{"formula": "CoNiPd2", "sg": "P3m1", "xc": "PET-OMat-S (machine-learned potential)", "elastic constant C44 [GPa]": 45.99, "Poisson's ratio (Hill average)": 0.345, "longitudinal speed of sound in a polycrystal [km/s]": 4.957, "transverse speed of sound in a polycrystal [km/s]": 2.413, "elastic Debye temperature [K]": 340.7}
{"formula": "CCd2Mn6N", "sg": "P4/mmm", "xc": "PET-OMat-S (machine-learned potential)", "elastic constant C44 [GPa]": 44.80, "Poisson's ratio (Hill average)": 0.338, "longitudinal speed of sound in a polycrystal [km/s]": 4.211, "transverse speed of sound in a polycrystal [km/s]": 2.085, "elastic Debye temperature [K]": 297.6}
{"formula": "La2Mg17", "sg": "R-3m", "xc": "PET-OMat-S (machine-learned potential)", "elastic constant C44 [GPa]": 21.51, "Poisson's ratio (Hill average)": 0.234, "longitudinal speed of sound in a polycrystal [km/s]": 5.366, "transverse speed of sound in a polycrystal [km/s]": 3.161, "elastic Debye temperature [K]": 357.8}
{"formula": "CdPdSn4Y2", "sg": "P4/mmm", "xc": "PET-OMat-S (machine-learned potential)", "elastic constant C44 [GPa]": 23.75}
{"formula": "ClH2Y", "sg": "P6/mmm", "xc": "PET-OMAD-S (machine-learned potential)", "elastic constant C44 [GPa]": 4.10, "Poisson's ratio (Hill average)": 0.313}
{"formula": "Au3Zn", "sg": "Pm-3m", "xc": "DFT (PBE)", "elastic constant C44 [GPa]": 24.47, "Poisson's ratio (Hill average)": 0.434, "longitudinal speed of sound in a polycrystal [km/s]": 3.106, "transverse speed of sound in a polycrystal [km/s]": 1.057, "elastic Debye temperature [K]": 138.9}
{"formula": "AsI2NaSr2", "sg": "P-6m2", "xc": "PET-MAD-S 1.6 (machine-learned potential)", "elastic constant C44 [GPa]": 4.71, "Poisson's ratio (Hill average)": 0.336, "longitudinal speed of sound in a polycrystal [km/s]": 3.052, "transverse speed of sound in a polycrystal [km/s]": 1.518, "elastic Debye temperature [K]": 154.3}
{"formula": "S3SeZn4", "sg": "P3m1", "xc": "SevenNet-l3i5 (machine-learned potential)", "elastic constant C44 [GPa]": 22.96, "Poisson's ratio (Hill average)": 0.319, "longitudinal speed of sound in a polycrystal [km/s]": 4.848, "transverse speed of sound in a polycrystal [km/s]": 2.501, "elastic Debye temperature [K]": 301.6}
{"formula": "AgAl2NiSn2", "sg": "P-6m2", "xc": "PET-OMat-S (machine-learned potential)", "elastic constant C44 [GPa]": 7.17, "Poisson's ratio (Hill average)": 0.430, "longitudinal speed of sound in a polycrystal [km/s]": 3.475, "transverse speed of sound in a polycrystal [km/s]": 1.214, "elastic Debye temperature [K]": 151.9}
{"formula": "MgS3", "sg": "P-421m", "xc": "WC", "elastic constant C44 [GPa]": -4.42}
{"formula": "CrNbCN", "sg": "R3m", "xc": "PET-OMat-S (machine-learned potential)", "elastic constant C44 [GPa]": 29.73, "Poisson's ratio (Hill average)": 0.372, "longitudinal speed of sound in a polycrystal [km/s]": 7.081, "transverse speed of sound in a polycrystal [km/s]": 3.192, "elastic Debye temperature [K]": 495.2}
{"formula": "Ag2Cu7Pt3", "sg": "P-4m2", "xc": "EAM (force field)", "elastic constant C44 [GPa]": 66.20}
{"formula": "CdO3Sn", "sg": "R32", "observed": "CdO3Sn (perovskite structure, Pnma): longitudinal speed of sound = 6.33 km/s (polycrystal), transverse speed of sound = 3.38 km/s (polycrystal)", "xc": "SevenNet-l3i5 (machine-learned potential)", "elastic constant C44 [GPa]": 42.69, "Poisson's ratio (Hill average)": 0.360, "longitudinal speed of sound in a polycrystal [km/s]": 5.338, "transverse speed of sound in a polycrystal [km/s]": 2.494, "elastic Debye temperature [K]": 350.8}
{"formula": "Pd2IrNiGe2", "sg": "P-6m2", "xc": "PET-OMat-S (machine-learned potential)", "elastic constant C44 [GPa]": 33.19}
{"formula": "FeInPd6", "sg": "P4/mmm", "xc": "PET-OMat-S (machine-learned potential)", "elastic constant C44 [GPa]": 73.74, "Poisson's ratio (Hill average)": 0.345, "longitudinal speed of sound in a polycrystal [km/s]": 4.447, "transverse speed of sound in a polycrystal [km/s]": 2.165, "elastic Debye temperature [K]": 290.2}
{"formula": "C4Na4PdPt", "sg": "P-3m1", "xc": "PET-OMat-S (machine-learned potential)", "elastic constant C44 [GPa]": 8.83}